First-principles data

| compound | case | theory | remark | result |
|---|---|---|---|---|
| gas-phase dissociative ionization e⁻ + SiH3(iPr) → SiH3⁺ + iPr + 2 e⁻ | - | ωB97M-V//ωB97X-D3(BJ) | not checked against measurements | thermochemical threshold at 0 K 11.43 eV |
| TiN(111) with θ(O) = 1 at the next N sites and θ(H) = 1/3 on top of the O | reaction O-H* + MoOCl4 → O-MoCl4(OH)*, in-plane cell area 0.93 nm² | optB88-vdW//r2SCAN+rVV10 | r2SCAN+rVV10 missed its lab check on barriers; includes a rearrangement of the surface | activation barrier from the adsorbed state 0.56 eV |
| a-In–Ga–Zn–O with cation ratio In:Ga:Zn = 5:1:3 | O atom (bonded to 2 In, 1 Ga and 1 Zn at 1.87 to 2.43 Å), quenched structure 2, no defects | r2SCAN meta-GGA | such values missed their lab check; a learned potential made the glass | ¹⁷O quadrupolar coupling constant C_Q 1.92 MHz; asymmetry parameter η of the electric field gradient tensor 0.86 |
| substitutional aluminum at the Hf site in the 180° polarization domain wall lying on (010) in Pca2_1 HfO2 | with the tetragonal pattern reversed and the polar layers in register, which is locally Pbca, at +1% biaxial strain across the polar axis, charge -1, defect at (0, 0, 0) of the non-polar parent's cell, one defect per 53 Å² of wall | r2SCAN+rVV10 | not checked against measurements; uncorrected for its images' field, which can attract the wall | defect–domain-wall binding energy (positive = attractive) 0.001 eV; energy difference between the two domains (absolute value) 0.000 eV |
| tetragonal (P42/nmc) HfO2 with Al on 12.5% of the cation sites and compensating vacancies on 3.12% of the O sites, with the dopants filling adjacent cation planes in turn, normal to the polar phase's a axis | no external stress, supercell composition Hf28Al4O62 | r2SCAN+rVV10 | the tetragonal cell is distorted, and is tetragonal only on average | average Bader charge per Al atom 2.59 e; average Bader charge per Hf atom 2.73 e; average Bader charge per O atom -1.40 e |
| the fcc Ir(111) / 4 atomic planes of bcc Ta(110) / fcc Ir(111) junction | listed from the bottom up, matched at 6:5:6 surface cells, strained by up to 0.9%, each crystal's close-packed rows turned from the last one's by 19° then 19°, the two leads twinned | PBEsol + Landauer transport | the same calculation in r2SCAN missed its lab check on sharp joins of pure metals; an idealized interface | RA 1.41 fΩ m²; ⟨R⟩, average electron reflection probability 73.1 %; Landauer G/A 0.5164 ×10¹⁵ S/m² |
| c-Si | N_Si-Au_Si associate, charge -1, spin 1/2, about Cs symmetry, nucleus: Au with 3 Si at 2.36 to 2.38 Å, part of the defect and with the most spin | HSE06 hybrid DFT | - | Voronoi spin population of the atom 0.208 electrons; s-orbital spin population in the atom's PAW sphere -0.004 electrons; integrated p spin density inside the atomic PAW sphere 0.086 electrons; Nd↑ − Nd↓ in the atom's PAW sphere 0.052 electrons |
| the reaction CH3N* → CH3* + N* on Ru(0001) | - | rev-vdW-DF2 | this method missed its lab check | ETS − EIS, with the adsorbed reactant as initial state 1.47 eV |